* TcFr4O5 (I4): DFT (r2SCAN) average net Bader charge per Fr atom 0.84 e, average net Bader charge per Tc atom 2.39 e, average net Bader charge per O atom -1.15 e